Simulation summary

[SCAN] monoclinic PtCoB2 (#11) (remark: doubtful: it includes the strain energy of another functional's geometry): E_form = -0.1 eV/atom
[PBE+D3(BJ)] monoclinic ordered W0.5Mo0.5S1.75Se0.25 (#8), (100) biaxial strain, ε = +1.2% (remark: doubtful): CBM effective mass = 0.60 mₑ
[GW (G0W0 from LDA)] cubic Li3Bi (Fm-3m): calculated direct gap E_g,dir = 1.666 eV
[PBE+D3(BJ)] TiReS3Se (P3m1): V/N = 18 Å3/atom
[r2SCAN] trigonal TiNbAlC (#164), +3.6% [0001] uniaxial strain, lateral dimensions fixed: density of electronic states g(E) within roughly 0.2 eV on either side of the Fermi level = 0.287 states/eV per atom, strain-induced change in total energy = 16.16 meV atom⁻¹, σ_uniaxial (tensile > 0) = 9.921 GPa
[PBE] CsRb4 (C2/m): V/N = 97 Å3/atom
[PBEsol] In2Ga3AlAs6 (P3m1), +0.5% biaxial strain in the (0001) plane: strain-induced change in total energy = 0.463 meV atom⁻¹, average in-plane stress (tensile positive) = 0.669 GPa
[PBE] monoclinic ordered Sc0.4In0.2Al0.2Ga0.2N (#8), (001) biaxial strain, ε = +3%: V/N = 11 Å3/atom